DFT results

Sr₂Pb₂Mg₂P₂BiSb (Cm, monoclinic), in the Sr₂Ca₂Mg₂P₂BiSb lattice; hybrid DFT (HSE06); theoretical electronic band gap 0.68 eV
WV2O6 (P42/mnm), +1.5% uniaxial strain along [100]; PBEsol+DMFT; theoretical electronic band gap 0.69 eV
MoRu₂ (C2/m, monoclinic), ε_[100] = +2%, uniaxial; DFT (r2SCAN); theoretical electronic band gap 0.00 eV
Sr2AgHgBi2 (P3m1), +1.5% biaxial strain in the (0001) plane; hybrid DFT (HSE06); theoretical electronic band gap 0.00 eV